N4O8Ta4TiZr (P-1, No. 2) was studied in r2SCANh (remark: without LO-TO splitting), where its highest-frequency Γ mode without LO–TO splitting equals 841 1/cm.

Within DFT (r2SCAN), AlLiMgP2 (I-4, No. 82) (remark: without LO-TO splitting) is found to have a highest-frequency Γ mode without LO–TO splitting of 468 1/cm.

Within r2SCANh, O2Ti-OI (remark: without LO-TO splitting) is found to have a highest-frequency Γ mode without LO–TO splitting of 848 1/cm. Measurements on O2Ti (rutile, P42/mnm) find a highest zone-centre phonon of 826 cm⁻¹ (Raman-active B2g mode).

HgO5PRb3 (Cm, No. 8) was studied in DFT (r2SCAN) (remark: without LO-TO splitting), where its highest-frequency Γ mode without LO–TO splitting equals 1074 1/cm.

LaNO2Ti (I2_12_12_1, No. 24) was studied in DFT (r2SCAN) (remark: without LO-TO splitting), where its highest-frequency Γ mode without LO–TO splitting equals 859 1/cm.

LiTiOF3 (Pc) was studied in r2SCANh (remark: without LO-TO splitting), where its highest-frequency Γ mode without LO–TO splitting equals 898 1/cm.

RbNbO3 (R3m) was studied in DFT (r2SCAN) (remark: without LO-TO splitting), where its highest-frequency Γ mode without LO–TO splitting equals 609 1/cm.

Within DFT (r2SCAN), GaAlTiO5 (Amm2) (remark: without LO-TO splitting) is found to have a highest-frequency Γ mode without LO–TO splitting of 868 1/cm.

I8Rb2Sn4Te (I4/m, No. 87) was studied in HSEsol (remark: without LO-TO splitting), where its highest-frequency Γ mode without LO–TO splitting equals 137 1/cm.

Within r2SCAN+U, Na2MgMnF6 (R3) (remark: without LO-TO splitting) is found to have a highest-frequency Γ mode without LO–TO splitting of 487 1/cm.

Within r2SCANh, Ga7InN8 (Cm, No. 8) (remark: without LO-TO splitting) is found to have a highest-frequency Γ mode without LO–TO splitting of 709 1/cm.

Within hybrid DFT (HSE06), HgAl2Ge2O6 (P-31m) (remark: without LO-TO splitting) is found to have a highest-frequency Γ mode without LO–TO splitting of 814 1/cm.